{"formula": "hydroxylated α-Al2O3(0001) surface with 15.3 bridging OH groups per nm²", "case": "C atom (in C4H10AlO4; bonded to 3 H and C; one of 2 alike) of the adsorbed product of the step O-AlMe(OiPr)* + O3 → O-Al(OiPr)(OOOMe)* (earlier: AlMe2(OiPr) monomer binds at O-H and loses Me as CH4), 0.73 nm⁻² coverage", "xc": "PBEsol ΔSCF on r2SCAN+rVV10 geometries", "remark": "not checked against measurements; the product may have lower forms", "core-level C 1s binding-energy shift (relative to C bonded to 3 H and C in gaseous AlMe2(OiPr)) [eV]": -1.31}
{"formula": "hydroxylated m-HfO2(-111) slab with 2.3 singly coordinated and 2.3 bridge-bonded OH groups per nm² of surface", "case": "C atom (in C8H13HfO; bonded to H, 2 C and Hf; one of 4 alike) of the adsorbed product of the step O-H* + Hf(MeCp)2Me(OMe) → O-Hf(MeCp)Me(OMe)* + MeCpH, 0.76 nm⁻² coverage", "xc": "r2SCAN ΔSCF on r2SCAN+rVV10 geometries", "remark": "not checked against measurements; the product may have lower forms", "core-level C 1s binding-energy shift (relative to C bonded to H, 2 C and Hf in gaseous Hf(MeCp)2Me(OMe), a mean over 4 such atoms) [eV]": -0.20, "initial-state part of the C 1s shift (relative to C bonded to H, 2 C and Hf in gaseous Hf(MeCp)2Me(OMe), a mean over 4 such atoms) [eV]": 0.56, "final-state (screening) part of the C 1s shift (relative to C bonded to H, 2 C and Hf in gaseous Hf(MeCp)2Me(OMe), a mean over 4 such atoms) [eV]": -0.76}
{"formula": "α-cristobalite SiO2(101) with 4.9 single silanols per nm²", "case": "C atom (in C9H17N2O3Zr; bonded to H, 2 C and Zr; C-C 1.42 to 1.49 Å, C-Zr 2.43 Å; one of 2 alike) of the adsorbed product of the step O-Zr(C5H5)(NMe2)2* + O3 → O-Zr(NMe2)2(C5H5O3)* (earlier: ZrCp(NMe2)3 binds at O-H and loses NMe2 as HNMe2), coverage 0.61 per nm²", "xc": "HSE06 ΔSCF on r2SCAN+rVV10 geometries", "remark": "not checked against measurements; the product may have lower forms", "core-level C 1s binding-energy shift (relative to C bonded to H, 2 C and Zr in gaseous ZrCp(NMe2)3) [eV]": -0.04}
{"formula": "adsorbate-free β-Si3N4(0001)", "case": "C atom (bonded to 3 C and Ru) of intact adsorbed Ru(EtCp)2, 0.67 nm⁻² coverage", "xc": "r2SCAN ΔSCF on r2SCAN+rVV10 geometries", "remark": "not checked against measurements; the surface is metastable, as it has a lower form; partly dissociated, with a bond stretched by over 18%; less sure, as electrons probably drifted into a level that the hole pulls down", "core-level C 1s binding-energy shift (relative to C bonded to 3 C and Ru in gaseous Ru(EtCp)2) [eV]": 0.99, "final-state (screening) part of the C 1s shift (relative to C bonded to 3 C and Ru in gaseous Ru(EtCp)2) [eV]": -1.25}